Computed values

Crystal, Space group, Functional, Minimum zinc–gallium bond distance d_min [Å], Minimum hafnium–zinc bond distance d_min [Å]
monoclinic Hf2Zn2Ga, No. 12, r2SCAN, 2.43, 2.74